orthorhombic tridymite (SiO2) [C2221, No. 20], shear strain of +3.6% between the [001] and [100] directions by r2SCAN (remark: doubtful) → mh* (harmonic average over directions) 3.058 mₑ
orthorhombic YInRu2O7 [Imma, No. 74] by PBEsol+DMFT (remark: not the ground state) → maximum PM-phase persistent d-shell moment 1.713 μ_B, largest instantaneous d-electron local moment 2.098 μ_B
tetragonal LaNiCuSi2 [P4/nmm, No. 129] by SevenNet-0 (machine-learned potential) → wavenumber of the lowest-lying optical phonon at the Brillouin zone centre (negative if imaginary) 75.48 1/cm
cubic Ir2VAl [Fm-3m, No. 225], constrained to the Mn2VAl lattice by r2SCAN → average DOS within approximately ±0.2 eV of the Fermi level 0.843 states/eV per atom, average Fermi velocity 1.548 10⁵ m/s, spin polarisation near the Fermi level 94.47 %, maximum local spin moment 1.571 μ_B
orthorhombic MoRu6Co [Cmm2, No. 35], -0.8% uniaxial deformation along [010] by r2SCAN → volume 13.4 A^3/atom
monoclinic Mg2PbZnTe4 [Pm, No. 6], +1% uniaxial deformation along [100] by GW (G₀W₀@PBEsol) → theoretical direct gap Eg,dir 2.030 eV, optical transition energy (median) 4.768 eV
monoclinic NbTe2 [C2/m, No. 12], +0.75% uniaxial deformation along [010] by PBEsol → average DOS within approximately ±0.2 eV of the Fermi level 0.413 states/eV per atom, energy relative to the unstrained structure 0.367 meV atom⁻¹, applied uniaxial stress (σ > 0 for tension) 0.711 GPa
monoclinic C6H16I2N2Pd [C2/c, No. 15], at p = 2 GPa by M05 → theoretical direct gap Eg,dir 3.508 eV